[DFT (r2SCAN)] Ag2CuInS4 [I-4]: mean atomic volume = 22 Å³ per atom
[hybrid DFT (HSE06)] Be₂SSe₅Zn₄ [P3m1, no. 156], neutral sulfur antisite on the selenium site (site 5 of 5), cell size N_atoms = 48: average nearest-neighbor outward relaxation at the defect site = -0.082 angstrom, greatest distance moved by any host atom = 0.095 angstrom
[DFT (r2SCAN)] bismuth gallium oxide BiGaO₃ [Pmc2₁, no. 26], germanium dopant on a bismuth site, 1 out of 6: unit cell dimension a = 3.418 angstrom, length of lattice vector b = 5.936 angstrom, cell parameter along the c axis = 6.782 angstrom, relative change in mean atomic volume = 6.980 %
[optB88-vdW] ZnIn2SSe3 [P1]: calculated widest band gap in the vicinity of the Fermi level = 1.073 eV, calculated energy separation between the highest filled and lowest empty states = 1.073 eV
[DFT (r2SCAN)] yttrium scandium nitride Y₂Sc₅N₇ [Immm, no. 71], lead dopant on an yttrium site, 1 out of 4: calculated widest band gap in the vicinity of the Fermi level = 0.578 eV
[GW (G0W0 from r2SCAN)] GeO₈SiSn₂ [P2/m, no. 10]: calculated band gap = 3.9 eV
[PET-MAD-S 1.6 (machine-learned potential)] Pd-Sn compound PdSn₂ [Fm3̄m, no. 225]: K_0 = 80 GPa
[BEEF-vdW] lanthanum palladium arsenide LaPdAs [P6₃/mmc, no. 194], germanium dopant on an arsenic site, 1 out of 8 (remark: doubtful: the average over energy may be far from the value at the Fermi level itself, and can even change the other way): density of states within about 0.4 eV of the Fermi energy = 0.264 states/eV per atom
[optB88-vdW] Y-Ir-Ni compound Y₂IrNi [Fm3̄m, no. 225], neutral yttrium vacancy defect, 32-atom cell, μ_i = μ_i(pure element) (remark: doubtful: it includes the strain energy of another functional's geometry): ΔE_f = 3.1 eV
[DFT (PBEsol)] Sc-Au-Ag compound Sc₆Au₅Ag, slab cut parallel to the (010) plane, film thickness ~7 Å, {110}-oriented with respect to the parent cubic axes, Li in place of the outermost Au: density of states within about 0.2 eV of the Fermi energy = 1.579 states/eV per atom
[PBEsol+DMFT] Fe3Sn [P63/mmc], (10-10) surface, 9.3 Å film: max. long-lived d moment (PM state) = 2.228 μB, largest instantaneous d-shell moment m_inst = 2.559 μB
[DFT (PBEsol)] BaFeO₆Te [P312, no. 149], (112̄0) surface, 5.1 Å thick layer: electron affinity = 5.7 eV